{"compound": "Rb4SnPb3Br12", "space_group": "I4/m", "method": "DFT-HSE06", "formation enthalpy [eV/atom]": -1.39}
{"compound": "cubic Laves phase HoAl2", "method": "DFT-PBEsol", "remark": "not the ground state", "cell volume per atom [Å³ per atom]": 19.5}
{"compound": "Cs2SrSnGeTe4", "space_group": "Cm", "method": "SevenNet-0 (machine-learned potential)", "arithmetic mean of the Voigt and Reuss shear moduli [GPa]": 3.25, "Young's modulus E in the Hill approximation [GPa]": 8.96, "νH": 0.381, "polycrystalline longitudinal elastic wave velocity vl [km s⁻¹]": 1.919, "transverse acoustic velocity vT in polycrystalline form [km s⁻¹]": 0.840, "Debye temperature derived from elastic moduli [K]": 81.04}
{"compound": "IrNi8", "space_group": "I4/mmm", "method": "SevenNet-l3i5 (machine-learned potential)", "remark": "without LO-TO splitting", "maximum zone-center phonon frequency (no LO-TO splitting) [cm^-1]": 285}